Computed values

compound  system  theory  remark  result
clean RuAl(110) slab  surface Ru atom (bonded to H, 6 Al and 4 Ru; level with the adsorbate-free surface's top heavy atom; one of 2 alike) beside reacted H2S (split into S (on Al and Ru) and 2 × H (on Ru)), adsorbate coverage of 1.00 per nm²  r²SCAN+rVV10  other products may be lower  bond length Ru-H 1.84 Å; shortest bond length Ru-Al 2.55 Å; longest bond length Ru-Al 2.61 Å; shortest bond length Ru-Ru 2.98 Å; longest bond length Ru-Ru 3.01 Å
adsorbate-free Ru(0001)  surface Ru atom (bonded to H and 9 Ru, and to C of the adsorbate; 0.1 Å above the adsorbate-free surface's top heavy atom) beside the adsorbed product of the step RuCp2 → C10H9Ru* + H* (RuCp2 dissociates at a C-H bond of a ring), adsorbate coverage of 0.99 per nm²  r²SCAN+rVV10  the product may have lower forms  bond length Ru-H 1.87 Å; shortest bond length Ru-Ru 2.66 Å; longest bond length Ru-Ru 2.74 Å; bond length Ru-C (to the adsorbate) 2.07 Å